Calculated properties

Q: What does r2SCAN meta-GGA give for Ba3Sb2O3 (space group P63mc, #186)?
A: The ΔHf is -2.09 eV atom⁻¹.

Q: What does r2SCAN meta-GGA give for RaZnOTe (space group Cmcm)?
A: The ΔHf is -1.72 eV atom⁻¹.

Task: estimate the r2SCAN meta-GGA result for In2Ge3Te3O18 (space group P321, #150).
Answer: ΔHf -1.42 eV atom⁻¹

Q: What does DFT (PBE) give for Nb3Se2S4 (space group P-6m2, #187)?
A: The ΔHf is -0.99 eV atom⁻¹.

Q: What does r2SCAN+rVV10 give for Ag2GeTe3 (space group Imm2, #44)?
A: The ΔHf is -0.04 eV atom⁻¹.

Q: What does r2SCAN meta-GGA give for LiMgHfPd (space group P4/nmm)?
A: The ΔHf is -0.37 eV atom⁻¹.

Task: estimate the r2SCAN+rVV10 result for UNbO5F (space group P-1, #2).
Answer: ΔHf -3.15 eV atom⁻¹

Q: What does r2SCAN+rVV10 give for Be3Ga7AlI16 (space group P1, #1)?
A: The ΔHf is -0.46 eV atom⁻¹.